With PBEsol on rescaled r2SCAN geometries, we obtain for a freestanding nanowire (growth direction [10-10], diameter 0.45 nm) of Si₂Ta (space group P6₂22) (9 atoms per repeat, as Ta3Si6, 300 K, current along the wire) (remark: not checked against measurements; partly reconstructed from the ideal cut) a ballistic conductance of 2.05 G₀, a ballistic conductance per unit cross-sectional area of 1.02 ×10¹⁵ S/m², a specific ballistic conductance (G/A) divided by its bulk value of 2.84 and a conductivity ratio σ/σ_bulk assuming equal, constant relaxation times of 3.20.

Calculations on a free-standing 0.61 nm diameter [100] nanowire of RhSi (space group Pnma) (12 atoms per repeat, as Rh6Si6, 300 K, current along the wire) with RPBE on rescaled r2SCAN geometries (remark: not checked against measurements; functionals differ widely on its moments) yield a ballistic conductance of 2.44 G₀, a ballistic conductance per unit cross-sectional area of 0.627 ×10¹⁵ S/m², a specific ballistic conductance (G/A) divided by its bulk value of 5.42 and a conductivity ratio σ/σ_bulk assuming equal, constant relaxation times of 12.0.